Calculated properties

| Formula | Symmetry | Theory | Remark | Maximum zone-center phonon frequency (no LO-TO splitting) [cm^-1] |
|---|---|---|---|---|
| tetragonal Mg₄AlSn | P4/mmm, #123 | PET-MAD-S 1.6 (machine-learned potential) | without LO-TO splitting | 269 |
| Cs2AgCl7 | I4/mmm | GGA-PBEsol | without LO-TO splitting | 352 |
| Ta2NbP3 | R32 | GGA-PBEsol | without LO-TO splitting | 388 |
| orthorhombic Mg₂InBi | Pmmn, #59 | PET-OMAD-S (machine-learned potential) | without LO-TO splitting | 181 |
| hexagonal NaIBr₂ | P6₃/mmc, #194 | GGA-PBEsol | without LO-TO splitting | 211 |
| monoclinic K₂TiBr₄I₂ | C2/m, #12 | PET-OMat-S (machine-learned potential) | without LO-TO splitting | 247 |
| CaFAt | P4/nmm | PET-MAD-S 1.6+D3(BJ) (machine-learned potential) | without LO-TO splitting | 309 |
| Mn5Co | P-62m | MEAM (force field) | without LO-TO splitting | 240 |
| tetragonal CdHg₄S₂Se₃ | I4̄m2, #119 | GGA-PBEsol | without LO-TO splitting | 258 |
| Ge2HfTiO6 | R3m | GGA-PBEsol | without LO-TO splitting | 810 |
| hexagonal Y₆RuGa₂ | P6̄2m, #189 | SevenNet-l3i5 (machine-learned potential) | without LO-TO splitting | 175 |
| orthorhombic KNaPdSe₂ | Cmc2₁, #36 | PET-OMAD-S (machine-learned potential) | without LO-TO splitting | 238 |
| Pd7ZnSb2As2 | I4/mmm | GGA-PBEsol | without LO-TO splitting | 273 |
| tetragonal Sc₂HfRu₃ | P4/mmm, #123 | MACE-MPA-0 (machine-learned potential) | without LO-TO splitting | 274 |
| tetragonal Sc₅Sb₄S | I4/mmm, #139 | PET-MAD-S 1.6 (machine-learned potential) | without LO-TO splitting | 290 |
| rhombohedral Ti₄Mo₃ | R3̄m, #166 | GGA-PBEsol | without LO-TO splitting | 240 |